Computed values

h-boron nitride (P63/mmc, hexagonal), H interstitial defect complexed with a H interstitial defect, at the measured lattice, charge +1, spin 1/2, about Cs symmetry by PBEsol on HSE06 geometries (remark: this charge is never the stable one) => net spin on all the B atoms 0.14 electrons, net spin on all the H atoms 0.31 electrons, net spin on all the N atoms 0.55 electrons